Calculated properties

RPBE//rev-vdW-DF2 predicts that the reaction Mo(NH2)I* → Mo(NH)I* + H* on Mo/N-terminated β-Mo2N(001) (remark: the program warned about an electronic state) has an activation barrier from the adsorbed reactant of 1.30 eV. RPBE//rev-vdW-DF2 predicts that cleavage of fluorine from surface-bound SiF₃N(CH₃)₂, with SiF₂N(CH₃)₂ and F both staying adsorbed, on CoSi₂(111) terminated by silicon (remark: the saddle is mainly another motion than the bond's breaking; the reactant is unbound in this method, so this means little) has an activation barrier from the adsorbed reactant of 0.78 eV. optB88-vdW//rev-vdW-DF2 predicts that cyclo[CH(O)CHCHCHCHCH]* → cyclo[CCHCH(O)CHCHCH]* + H* on Ru(0001) (remark: the same calculation in rev-vdW-DF2 missed its lab check) has an activation barrier from the adsorbed reactant of 0.92 eV. r2SCAN+rVV10//rev-vdW-DF2 gives oxygen loss from adsorbed MoOI₄ (MoOI₄* → MoI₄* + O*) on the Mo/Si-terminated (110) slab of tetragonal MoSi₂ (remark: the same calculation in rev-vdW-DF2 missed its lab check) an activation barrier from the adsorbed reactant of 0.62 eV and an energy of the transition state relative to the gas-phase reactant of -6.19 eV. RPBE//rev-vdW-DF2 predicts that cleavage of hydrogen from surface-bound CH₃, with CH₂ and H both staying adsorbed, on Mo₃Si(110) terminated by silicon has an activation barrier from the adsorbed reactant of 1.08 eV. optB88-vdW//rev-vdW-DF2 predicts that the reaction CF3C(O)2CHC(CF3)O* → CHC(CF3)O* + CF3C(O)O* on Rh(111) (remark: the same calculation in rev-vdW-DF2 missed its lab check) has an activation barrier from the adsorbed reactant of 0.33 eV. RPBE//rev-vdW-DF2 gives the surface reaction SiI₂N(CH₃)₂(ads) → SiIN(CH₃)₂(ads) + I(ads) on C49-TiSi₂(021) with Si termination (lattice parameters a < c < b) an activation barrier from the adsorbed reactant of 0.12 eV. rev-vdW-DF2 gives the elementary step CH₂CH₂I* + * → C₂H₄* + I* on Ir(111) (remark: this method missed its lab check) an activation barrier from the adsorbed reactant of 0.04 eV.